[DD-PBE0 on HSE06 geometries] gallium phosphide (GaP), N_P-Va_P, charge 0, spin 1/2, about C1 symmetry, nucleus: P with 4 Ga at 2.34 to 2.44 Å, 2.44 Å from the atom with the most spin (remark: this charge is never the stable one; the isotropic part lacks core polarization): isotropic ³¹P hyperfine coupling a = 153 MHz, axial ³¹P hyperfine coupling b (A∥ = a + 2b) = 19.8 MHz